| Formula | Space group | System | Functional | Remark | Result |
|---|---|---|---|---|---|
| trigonal Cd3SSeTe | P3m1, trigonal | - | DFT (r2SCAN) | - | electron effective mass 0.10 m0 |
| β-tin nitride | P6_3/m, hexagonal | - | PET-MAD-S 1.6 (machine-learned potential) | - | ΔH_f 0.2 eV atom⁻¹ |
| tetragonal ErO8V2Y | I-4, tetragonal | +3% biaxial strain parallel to (001) | DFT (PBEsol) | - | magnetization M 0.2 Bohr magnetons per atom |
| cubic CoMo | Pm-3m, cubic | - | DFT (PBE) | - | DOS within ~0.2 eV of E_F 1.435 states/eV per atom; degree of spin polarisation around E_F -19.19 %; highest spin magnetic moment among all atomic sites 1.486 Bohr magnetons |
| orthorhombic As2In4PSb | Pmm2, orthorhombic | -2.4% biaxial strain parallel to (001) | DFT (PBEsol) | - | distance from indium to the furthest atom in its first coordination sphere 2.779 Å; strain along the (001) plane normal 2.630 % |
| orthorhombic CoNi2Ru | Cmmm, orthorhombic | - | MACE-MPA-0 (machine-learned potential) | - | G_VRH 112.9 GPa; Young's modulus (Voigt–Reuss–Hill average) 292.0 GPa; polycrystalline Poisson's ratio ν (Hill average) 0.293; polycrystalline P-wave velocity 6.300 km/s; isotropic aggregate V_S 3.411 km/s; Debye temperature from elastic wave velocities 496.9 K |
| hexagonal MoS4W | P-6m2, hexagonal | - | DFT (PBEsol) | doubtful: it includes the strain energy of another functional's geometry | ΔH_f -1.0 eV atom⁻¹ |
| cubic CdIn4O8Zn | F-43m, cubic | at p = 20 GPa | mBJ | doubtful | harmonic mean of the directional hole effective masses 1.374 m0 |
| monoclinic AgAlSSe | Cc, monoclinic | +1.5% biaxial strain parallel to (010) | PW91 | - | electron effective mass 0.16 m0 |
| rhombohedral Ni9PrTl2 | R-3m, rhombohedral | - | DFT (PBE) | - | ΔH_f 0.0 eV atom⁻¹ |
| rhombohedral Cd6Se5Te | R3, rhombohedral | +1% axial strain in the [0001] direction | bond-order (force field) | - | E_strain 0.476 meV per atom; longitudinal stress in uniaxial tension (+) or compression (−) 0.552 GPa |
| ZnNi2O4 | Cmcm | - | DFT (PBEsol) | not the ground state; doubtful | calculated density 6.668 g/cc; average nearest-neighbor distance 1.906 Å; lattice constant a 2.876 Å; b lattice parameter 9.261 Å; c-axis lattice parameter 9.230 Å; shortest interatomic distance involving Ni 1.862 Å |